Simulation summary

We ran r²SCAN on interstitial C in HfO2 (Pca21) (in the lowest form on its migration path) (remark: a rival form or path lies close; not checked against measurements) and found that its Ω_rel for q = -2 with EF at the valence-band maximum is 9.7 Å3 and its V_rel (q = -2, EF = CBM) is 6.2 Å3.
When the reaction Ti(N(CH3)2)3Cp(g) + 2 [AlCl3]2(g) + 13/2 H2(g) → Al3Ti(s) + AlHCl2(g) + 3 CH3NCH2(g) + 5/2 C2H4(g) + 10 HCl(g) is calculated with RPBE//rev-vdW-DF2 (remark: this method missed its lab check, putting depositions too far uphill), the ZPE-uncorrected reaction energy (electronic energies only) is 14.40 eV, the ΔG_rxn (200 °C, each gas at 1 bar) is 8.60 eV, the ΔG_rxn (300 °C, each gas at 1 bar) is 7.45 eV and the ΔG_rxn (400 °C, each gas at 1 bar) is 6.32 eV.
When the reaction AlH3(N(CH3)3)* → AlH3* + N(CH3)3* on Al/Sc-terminated Al3Sc(111) precovered with 10.3 Sc per nm² (1.16 nm² cell) is calculated with optB88-vdW//rev-vdW-DF2 (remark: the same calculation in rev-vdW-DF2 missed its lab check on clean surfaces' barriers; it may split as it lands; further bonds break past the saddle), the intrinsic activation energy of the surface step, from the adsorbed reactant is 0.55 eV.
We ran HSE06 on interstitial O in amorphous In-Ga oxide (In:Ga = 3:1) (at a site where it rests at charge 0 as a peroxide ion, with O bonded to In at 2.16 Å, In at 2.25 Å, In at 2.45 Å, and O bonded to Ga at 2.01 Å, In at 2.10 Å) (remark: a learned potential made the glass; not checked against measurements, and a related check on crystals missed; a single hole may be bound too weakly; one site in one model; a lower form of another sort isn't counted) and found that its U_eff is -1.49 eV.
When a 4-layer stack of WS2 in AbA BcB CaC BcB stacking (sites lettered from the bottom, anions in capitals) is calculated with r²SCAN+rVV10 (remark: not checked against measurements), the atom-averaged electrostatic potential of layer 2 minus that of layer 1 (counting from the bottom) is -46.5 mV, the charge transfer (CT) in electrons from lower layer 1 to upper layer 2 is 1.60 ×10¹² cm⁻², the atom-averaged electrostatic potential of layer 3 minus that of layer 2 (counting from the bottom) is -54.3 mV, the charge transfer (CT) in electrons from lower layer 2 to upper layer 3 is 1.70 ×10¹² cm⁻², the atom-averaged electrostatic potential of layer 4 minus that of layer 3 (counting from the bottom) is 46.0 mV and the charge transfer (CT) in electrons from lower layer 3 to upper layer 4 is -1.62 ×10¹² cm⁻².
We ran HSE06-D3(BJ)//r²SCAN+rVV10 on the reaction N-Hf(NEtMe)3* + N2H4 → N-Hf(NEtMe)2(NHNH2)* + HNEtMe (co-reactant's ligand exchange; following N-H* + Hf(NEtMe)4 → N-Hf(NEtMe)3* + HNEtMe; the grafted Hf is bonded to one NH and one NH2 of the surface) on β-Si3N4(0001) surface with 6.0 NH2/nm² and 6.0 NH/nm² (1.50 nm² surface cell) (remark: r2SCAN+rVV10 missed its lab check on barriers; a higher saddle may lie on the way) and found that its forward reaction barrier from the adsorbed state is 1.10 eV, its relative energy of the transition state (zero = separated reactants) is 0.30 eV and its ΔE‡_rev (adsorbed products) is 0.60 eV.
We ran rev-vdW-DF2//r²SCAN+rVV10 on the reaction O-H* + Ru(EtCp)2 → O-Ru(EtCp)* + EtCpH (Ru(EtCp)2 = bis(ethylcyclopentadienyl)ruthenium) at a full inhibitor layer of HCOOH (bound by HCOOH + OH* → CHO2* + H2O; 4.1 per nm²), less one molecule per cell, on amorphous SiO2 with 4.1 OH per nm² (1.45 nm² cell) (remark: not checked against measurements; from a constrained structure, not a true saddle; one patch of a glass that a learned potential made; the slab has a lower form) and found that its ΔETS (vs. separated reactants) is 2.07 eV and its transition-state energy relative to the adsorbed state is 2.82 eV.
When an O atom (in C8H8O2Ru; bonded to C; one of 2 alike) of reacted tricarbonyl(1,3-cyclohexadiene)ruthenium (split into C8H8O2Ru (on Cu) and CO (on Cu)) on bare Cu(111) (coverage 1.14 per nm²) is calculated with PBEsol ΔSCF on r²SCAN+rVV10 geometries (remark: its lab check passed, but had no case like this; other products may be lower), the EB(O 1s) (EF = 0, calibrated to one experimental line) is 532.06 eV.
When orthorhombic Pca2₁ Hf0.5Zr0.5O2 ((111) film, -2% biaxial strain, Hf16Zr16O64 SQS cell, homogeneous polarization switching via Pbcm with O crossing the cation planes) is calculated with PBEsol (remark: not checked against measurements), the energy barrier for polarization reversal is 131.6 meV per formula unit and the spontaneous polarisation along c, taken as half the switched charge is 65.1 μC cm⁻².
When an O atom (bonded to 1 In, 1 Ga and 1 Zn at 1.84 to 2.08 Å) in InGaZnO4 quenched into the amorphous state at 270 K ps⁻¹ (non-defective cell, melt-quench realization 8) is calculated with HSE06 on r²SCAN geometries (remark: such values missed their lab check; a learned potential made the glass), the oxygen-17 quadrupolar coupling C_Q is 4.49 MHz.
When CHNCH on tetragonal MoSi2(112) with Si termination is calculated with RPBE//rev-vdW-DF2 (remark: the same calculation in rev-vdW-DF2 missed its lab check; the surface itself rearranges), the formation energy E_f with respect to gaseous CH4, NH3 and H2 is 4.35 eV.
We ran PBE0-D3(BJ) on r²SCAN+rVV10 geometries on the reaction Ge-S + HF → Ge-F + H-S of one molecule with one Ge-S bond in GeS2 in the amorphous state (attack on the Ge of an GeS4 unit at one 2.25 Å bond chosen for a low saddle point, leaving S shared by 2 Ge with a bridging angle of 104°) (remark: the same calculation in r2SCAN+rVV10 missed its lab check on reaction energies; a learned potential made the glass; other bonds change too; includes a lasting rearrangement of the glass) and found that its ΔEr with respect to the isolated gas molecule and the empty glass host (exothermic if < 0) is -0.45 eV.
When randomly distributed S_N substitutional defects in tantalum nitride Ta2N (P-3m1, trigonal) (mean over directions with stationary atoms, defect-to-lattice-site ratio 3.0:100, or 9% of the nitrogen positions) is calculated with PBEsol + Kubo-Greenwood (remark: not checked against measurements), the residual (zero-temperature) resistivity is 22.8 micro-ohm cm and the ρ_res/c (c = defect concentration) is 7.5 μΩ cm per % of sites.
We ran DD-r²SCAN on the H interstitial in cuprite (Cu2O) (ground-state configuration in each charge state) (remark: not checked against measurements) and found that its Ω_rel for q = +1 with EF at the valence-band maximum is 4.6 Å3, its V_rel (q = +1, EF = CBM) is 7.9 Å3, its lower bound over defect orientations of the formation energy change per unit tensile biaxial strain in the (001) plane, charge +1, Fermi level at VBM is -31 meV/%, its largest (most positive) strain derivative of the formation energy among defect orientations, (001) biaxial tension, charge state +1, Fermi level at the valence band maximum is 2 meV/%, its lowest slope of formation energy vs. tensile strain among defect orientations, uniaxial stress along [110], charge +1, Fermi level at the valence band maximum is -14 meV/% and its max. dE_f/dε over orientations (uniaxial stress ∥ [110], tensile ε > 0, q = +1, EF = E_VBM) is 6 meV/%.
We ran harmonic transition-state theory on rev-vdW-DF2 on the reaction CH2CNC* + O* → CHCNC* + OH* on the Ru(10-15) surface (remark: this method missed its lab check on barriers) and found that its lg(kf/s⁻¹) at 200 °C, site-normalised, unit coverages is -6.7, its lg(kf/s⁻¹) at 300 °C, site-normalised, unit coverages is -3.2, its lg(kf/s⁻¹) at 400 °C, site-normalised, unit coverages is -0.7 and its common logarithm of the rate constant of the back reaction in s⁻¹ per site, at 300 °C and unit coverages is -0.9.
We ran HISS on N on O's site in amorphous In2O3 (remark: a learned potential made the glass; not checked against measurements, and a related check on crystals missed; the sites that gave a value needn't be typical) and found that its O vacancy filling energy standard deviation across sites (½N2 as the source, initial charge 0, final charge -1, Fermi energy at the CBM) is 0.42 eV and its O vacancy filling energy standard deviation across sites (½N2 as the source, initial charge +2, final charge -1, Fermi energy at the CBM) is 0.82 eV.
We ran CCSD(T)//PBE0-D3(BJ) on the gas-phase reaction Ge2H6 → GeH2(GeH3) + H and found that its bond dissociation energy at 298 K (as an enthalpy) is 346.8 kJ mol⁻¹.
When the gas-phase oxidative addition RhCl(PF3) + H2O → RhH(OH)Cl(PF3) is calculated with ωB97X-D3(BJ), the Δ‡S at 298 K and 1 bar (singlet PES, referenced to separated reactants) is -154.8 J/(mol K) and the zero-point energy of the singlet transition state relative to the separated reactants is -0.6 kJ mol⁻¹.
When a Zn atom (bonded to 4 O; 3.50 Å from the defect) at interstitial H (charge -1; as H on metal; nearest metals Ga at 1.6 Å, Ga at 2.5 Å, Ga at 2.8 Å, Ga at 3.0 Å and Ga at 3.3 Å) in amorphous Ga-Zn oxide (Ga:Zn = 5:1) is calculated with HSE06 on r²SCAN geometries (remark: such values missed their lab check; a learned potential made the glass; usually not the lowest form at this charge; the sign means little, as η is near 1), the ⁶⁷Zn quadrupolar coupling constant C_Q is -19.0 MHz.
When the S + Ir system (two neutral atoms in free space) (spin-polarized (unrestricted), lowest state found) is calculated with scalar-relativistic MP2 (remark: unlike r2SCAN's), the net number of unpaired electrons at 1.8 Å is 1.
We ran HSE06 + Boltzmann transport with a constant mean free path on 1T-Nb2CS2 (P-3m1, trigonal) (r2SCAN-optimized geometry) (remark: the same calculation in r2SCAN missed its lab check; without dispersion, so weakly bound layers or chains may lie too far apart; so anisotropic that a polycrystal's value can lie far from the mean; numerically unsure, as it hardly conducts in one direction) and found that its nH(295 K) from the magnitude of the mean Hall coefficient is 1.16 ×10²² cm⁻³.
We ran r²SCAN on a Si atom (bonded to 2 O at 1.64 to 1.65 Å and 4 Mo at 2.55 to 2.98 Å; 2.0 Å into the amorphous SiO2 from the electrode's outer plane) in a stack of Mo(110)/amorphous SiO2/Mo(110) with an excess of 1.8 O atoms nm⁻² (remark: one small model of the interface; the stack has a lower, rebuilt form) and found that its Si Bader charge (ground state) is 1.41 e and its number of electrons gained by the core-ionized atom in bands within ~1 eV of EF is 0.07.
We ran PBEsol on the band of the rock of SiH2 bonded to C and Ge (mixed with the rock of CH3 bonded to Si; one mode per cell) at the reacting site after the step SiH3CH3(g) → SiH2CH3* + H* (at neighbouring atoms of two dimers in one row (bare Si and bare Ge)) on adsorbate-free Si(001)-(2x1) (cell area 2.4 nm²) (remark: not checked against measurements; the product may have lower forms) and found that its per-cell infrared absorption intensity for light polarized normal to the surface is 0.0 km/mol.
When SiF(CH3)2 adsorbed on Mo(110) is calculated with r²SCAN+rVV10//rev-vdW-DF2 (remark: the same calculation in rev-vdW-DF2 missed its lab check), the formation energy ΔEf with respect to gaseous CH4, SiH4, HF and H2 is -2.27 eV.
When intermetallic CaAuBi (P63mc, hexagonal) (r2SCAN-optimized geometry) is calculated with r²SCAN + SOC + Boltzmann transport with a constant relaxation time (remark: the same calculation in r2SCAN missed its lab check on Hall coefficients for a constant mean free path; without dispersion, so weakly bound layers or chains may lie too far apart; its Fermi surface is small, so slight doping could change this greatly; the mean Hall coefficient's sign depends on the scattering that is assumed; so anisotropic that a polycrystal's value can lie far from the mean), the ordinary Hall effect (OHE) coefficient in a weak a-axis magnetic field at 295 K (negative for electrons) is 14.7 ×10⁻¹⁰ m³/C, the initial slope dρ_H/dB of the ordinary Hall resistivity at 295 K for B ∥ c (negative if electron-like) is -149 ×10⁻¹⁰ m³/C and the ordinary RH at 295 K (low-field limit, directional average, negative if electron-like) is -39.8 ×10⁻¹⁰ m³/C.
We ran r²SCAN+rVV10 on the reaction NH3(g) → NH2* + H* (dissociative adsorption; NH2 goes to the Al atom and H to the N atom) at two bonded surface atoms (bare Al and bare N) on clean AlN (11-20) facet (1.07 nm² surface cell) (remark: not checked against measurements) and found that its adsorption energy prior to reaction, negative for binding is -1.99 eV and its energy of reaction, from isolated reactants to product is -1.61 eV.
We ran ωB97M-V/SMD//B3LYP-D4 on the NH3-facilitated reaction of water with SiH(SiH3)2-SiH3 (a silicon cluster model) that breaks the Si–Si bond in aqueous solution (microsolvated by 3 extra waters, 1 mol/L etchant, associative route) (remark: this method missed its lab check) and found that its ΔG‡ at 25 °C (maximum rise in G from the reactants or any prior minimum) is 101.9 kJ mol⁻¹, its base-10 logarithm of the per-bond Eyring rate in s⁻¹ at 25 °C and an etchant concentration of 1 mol L⁻¹ is -5.1 and its log_10 of the per-bond second-order Eyring rate constant (M⁻¹ s⁻¹) at 25 °C in the dilute limit is -5.1.
When a Ni monovacancy in intermetallic Ni5Al3 (Cmmm, orthorhombic) (with lattice parameters ordered a < b) is calculated with RPBE (remark: the same calculation in r2SCAN missed its lab check on diffusion in compounds), the effective formation energy at 300 °C and exact stoichiometry is 0.94 eV.
When the gas-phase reaction ZnMe(hmds) → ZnMe + hmds (hmds: bis(trimethylsilyl)amido) is calculated with a collision-limit estimate on PBE0-D3(BJ) (remark: not checked against measurements), the log10 of an upper bound on the high-pressure rate constant in s⁻¹ at 200 °C is -22.6, the log10 of an upper bound on the high-pressure rate constant in s⁻¹ at 300 °C is -15.2 and the log10 of an upper bound on the high-pressure rate constant in s⁻¹ at 400 °C is -10.1.
When a Zn atom (bonded to 4 O at 1.88 to 2.02 Å) in amorphous In-Zn oxide (In:Zn = 2:1) (defect-free, quenched sample 2) is calculated with r²SCAN (remark: such values missed their lab check; a learned potential made the glass), the ⁶⁷Zn quadrupolar coupling constant C_Q is 18.4 MHz and the ηQ is 0.87.
We ran r²SCAN+rVV10 on tetragonal (P42/nmc) Hf0.5Zr0.5O2:Al with Al at a cation-site fraction of 6.25% and compensating V_O at an O-site fraction of 1.56% (on a (111) polar-phase template at -3% epitaxial strain, in its own energetically favored orientation, one Hf15Zr15Al2O63 quasirandom configuration) (remark: not checked against measurements; the tetragonal cell is distorted, and is tetragonal only on average) and found that its pseudocubic short-axis length is 5.054 Å, its middle pseudocubic lattice parameter is 5.068 Å and its length of the longest pseudocubic cell edge is 5.253 Å.
We ran rev-vdW-DF2 on an isolated H adatom on the bare GaN(10-10) surface (remark: the same calculation in r2SCAN+rVV10 missed its lab check on barriers) and found that its minimum activation energy for surface diffusion by hopping is 2.066 eV and its hopping diffusion barrier E_hop along the next-easiest direction after the easiest is 2.267 eV.